Computed values

r²SCAN run on MgNiPdAl [F-43m] finished: Fermi-level density of states = 0.45 per eV per atom
r²SCAN run on MgMnAu2 [P4/mmm] finished: avg. Bader vol. (Mg) = 5.7 Å^3, avg. Bader vol. (Mn) = 11.4 Å^3, avg. Bader vol. (Au) = 25.5 Å^3
r²SCAN run on orthorhombic Sc6Ir5Sn [Immm, No. 71] finished: average net Bader charge per Sc atom = 1.61 e, average net Bader charge per Ir atom = -1.79 e, average net Bader charge per Sn atom = -0.71 e
r²SCAN run on orthorhombic Sr2PdGe [Amm2, No. 38] finished: bulk resistivity times mean free path along the axis where the product is largest = 90.7 ×10⁻¹⁶ Ω m²
r2SCAN+U run on triclinic Li3Mn2Cr2O8 [P-1, No. 2] finished: m_e* at 20° from [110] = 1.4 m₀, m_e* at 20° from [1−10] = 2.7 m₀, electron mass 8° off the ab-plane normal = 4.1 m₀
r²SCAN run on monoclinic La3Zn2Ge4 [C2/m, No. 12] finished: absorption cross section per particle volume (C_abs/V) for a small sphere immersed in water, 400 to 700 nm = 15 μm²/μm³, absorption cross section per particle volume (C_abs/V) for a small sphere immersed in water, 700 to 1350 nm = 5.1 μm²/μm³
r²SCAN run on tetragonal Y3Pd5Cu2 [P4/mbm, No. 127] finished: spectral extent of optical hyperbolicity = 0.00 eV, average interband contribution to Im(ε) in the 800–2500 nm range = 43
r²SCAN run on Sc2Pd3Al [P-3m1] finished: K_0 = 134 GPa